Calculated properties

| Compound | System | Theory | Remark | Infrared band strength per cell for out-of-plane polarisation [km/mol] |
|---|---|---|---|---|
| low-cristobalite SiO₂(101) (single-silanol coverage: 4.9 nm⁻²) | band of the Si-O stretch of OH bonded to Hf and Si (one mode per cell) at the reacting site after the step O-Hf(C5H5)(OH)2* + H2O → O-Hf(OH)3* + CpH (earlier: HfCp(NMe2)3 binds at O-H and loses NMe2 as HNMe2, then H2O replaces the grafted group's NMe2 with OH, releasing HNMe2 (twice)), 1.6 nm² cell | rev-vdW-DF2 | not checked against measurements; the product may have lower forms | 12 |